| compound | space group | case | theory | remark | result |
|---|---|---|---|---|---|
| Ga3Al2N4P | R3m | - | PET-OMAD-S (machine-learned potential) | - | enthalpy of formation -0.74 eV atom⁻¹ |
| Ti<sub>2</sub>Au<sub>2</sub>C | No. 166 | - | BLYP | - | calculated bandgap 0.00 eV |
| Ta2Ti2GeSi | P4mm | - | PET-OMat-S (machine-learned potential) | - | frequency of the lowest Γ-point optical mode (negative values denote imaginary frequencies) 86.58 cm-1 |
| sulfur mononitride | No. 14 | P = 3 GPa | PET-OMat-S+D3(BJ) (machine-learned potential) | doubtful: a label or description may not fit the structure that was computed | frequency of the lowest Γ-point optical mode (negative values denote imaginary frequencies) 114.5 cm-1 |